Computed values

r²SCAN predicts that Pd2Al (Pnma) has an ε′(633 nm) of -9.5 and an Im(ε) at 633 nm of 17. r²SCAN gives TiPt6Cu5 (Cmmm) a g(E_F) of 0.38 per eV per atom.